DFT results

We ran MACE-MPA-0 (machine-learned potential) on In4Ba6O10TeSe in I4/mmm, No. 139 and found that its ω_max(Γ) of the simulation cell is 632.9 cm-1 and its mixing enthalpy with respect to P4/mmm Ba3In2O5Se and P4/mmm Ba3In2O5Te is 2.354 meV per atom.